DFT results

Calculations on an O atom (bonded to 4 Zn; 3.34 Å from the defect) at an O vacancy (charge 0; the missing O was bonded to 2 In and 2 Zn; nearest metals In at 1.7 Å, Zn at 1.9 Å, Zn at 2.1 Å, In at 2.9 Å and Zn at 3.2 Å) in amorphous ternary oxide containing indium and zinc in a mole ratio of 1 to 5 with LAK on r²SCAN geometries (remark: such values missed their lab check; a learned potential made the glass; it may ionize in a larger cell) yield a ¹⁷O quadrupole coupling constant (C_Q) of -2.00 MHz. Calculations on the reaction O-Zr(NEtMe)3* + H2O → O-Zr(NEtMe)2(OH)* + HNEtMe (co-reactant's ligand exchange; following O-H* + Zr(NEtMe)4 → O-Zr(NEtMe)3* + HNEtMe; the grafted Zr is bonded to one O and one OH of the surface) on amorphous Ta2O5 with 4.7 OH per nm² (1.27 nm² cell) with r²SCAN+rVV10 (remark: this method missed its lab check on barriers; a barrierless path may exist; a higher saddle may lie on the way; a lower path may exist; one patch of a glass that a learned potential made; other bonds change too; the saddle covers only a later part of the step; the saddle covers only part of the step) yield a reverse activation energy from the adsorbed products of 0.10 eV.